SiC (P63mc, hexagonal), Sn substituting for Si at the C-core basal-plane 90° Shockley partial, 4H polytype, Burgers vector 1/3⟨1-100⟩, line along ⟨11-20⟩, glide plane (0001), core structure: glide set, with the single-period reconstruction, one defect per 12.3 Å of line by HSE06 on r²SCAN geometries (remark: the same calculation in r2SCAN missed its lab check in Si; the clean core has a lower form, which was corrected for) -> dislocation binding energy of the defect with charge 0, positive if attractive 0.89 eV
(101) surface of α-cristobalite SiO2 with 4.9 Q³ silanols/nm², band of the antisymmetric deformation of CH3 bonded to C (4 modes per cell) at the reacting site after the step O-HfCl3* + iPrOH → O-HfCl2(OiPr)* + HCl (earlier: HfCl4 binds at O-H and loses Cl as HCl), 1.6 nm² cell by DFT (PBEsol) (remark: not checked against measurements; another conformer than in r2SCAN+rVV10; the product may have lower forms) -> infrared intensity I⊥ (per cell, field perpendicular to the surface plane) 8.6 km/mol